Simulation summary

Crystal & Symmetry & Theory & Remark & Highest-frequency Γ mode without LO–TO splitting [cm⁻¹] \\
\hline
double perovskite Ca2LaNbO6 & - & MACE-MPA-0 (machine-learned potential) & without LO-TO splitting & 705 \\
BaInP & P6_3/mmc, hexagonal & LDA & without LO-TO splitting & 234 \\
MgPb3SnTe5 & R3m & MACE-MPA-0 (machine-learned potential) & without LO-TO splitting & 199 \\
CP4Si2 & Aea2, orthorhombic & PET-OMat-S (machine-learned potential) & without LO-TO splitting & 1286 \\